Calculated properties

Ge2SnSiO8 (No. 1); PBEsol (remark: doubtful: the cell and its end members may not have kept one structure); formation energy referenced to the C2 phases of GeSiO4 and GeSnO4 -1.342 meV/atom